DFT results

Task: estimate the r2SCAN result for α-Mg3Sb2.
Answer: unit cell dimension a 4.570 angstrom and cell length c 7.236 angstrom
When it is measured, a = 4.57, c = 7.22 Å.

Task: estimate the LDA result for ScInN2 (space group C2/m).
Answer: hole effective mass (harmonic mean over directions) 0.709 mₑ, G_VRH 119.7 GPa and Young's modulus E in the Hill approximation 301.5 GPa

Q: What does r2SCAN give for delta-TiN?
A: The formation enthalpy is -1.95 eV/atom.
In experiments on it, the formation enthalpy is -336.6 kJ/mol (NaCl type).

Task: estimate the PBEsol result for the (10-10) surface plane of AgAl (space group #166) (film thickness 4.2 Å).
Answer: average nearest-neighbor distance 2.658 angstrom, film thickness t from the outermost nuclear positions 2.476 angstrom and shortest interatomic distance 2.655 angstrom

Task: estimate the PBE result for a N atom occupying a S lattice site (6-fold site) in CsFeS2 (space group #44) (sublattice concentration 1/16).
Answer: total spin moment per cell 1 μ_B and max. atomic spin moment m_s 2.735 μ_B

Task: estimate the MACE-MPA-0 (machine-learned potential) result for Fe2Ni3 (space group #12).
Answer: G_VRH 82.20 GPa, Young's modulus E in the Hill approximation 214.4 GPa, Voigt-Reuss-Hill Poisson ratio ν_VRH 0.304, polycrystalline longitudinal elastic wave velocity v_l 5.888 km s⁻¹, shear sound speed (polycrystalline) 3.123 km s⁻¹ and Debye temperature from elastic wave velocities 462.5 K

Task: estimate the PBEsol result for the neutral Sn vacancy in Ag2InSn (space group #123) (cell size N_atoms = 32).
Answer: mean density of states in a window of roughly ±0.4 eV centred on E_F 0.341 states/eV per atom

Q: What does HSE06@PBE give for a 2D sheet of Sb2Se2Te (space group #160) (1L nanosheet) (remark: doubtful)?
A: The conduction band minimum below the vacuum level is 4.51 eV.

Task: estimate the SCAN result for HfRu2IrO8 (space group #10).
Answer: mean density of states in a window of roughly ±0.4 eV centred on E_F 0.499 states/eV per atom

Task: estimate the LDA result for the (100) surface plane of In2GaAs3 (space group #119) (film thickness 8.4 Å).
Answer: conduction band minimum below the vacuum level 4.15 eV

Task: estimate the r2SCAN result for the neutral Ge vacancy (site 5 of 5) in Pb2Ge5Si5 (space group #156) (36-atom supercell, referenced to the pure elements).
Answer: formation enthalpy 2.76 eV

Q: What does revPBE+D3(BJ) give for the (001) surface plane of AlPO4 (space group #4) (film thickness 4.5 Å) (remark: doubtful: it includes the strain energy of another functional's geometry)?
A: The E_surf is 0.56 J m⁻².